Computed values

At the GFN1-xTB (tight binding) level, SiSn in P63mc shows a volume of 27.5 Å³ per atom. At the PBEsol level, monoclinic CuTi2 in No. 11 shows an elastic Debye temperature of 335.6 K.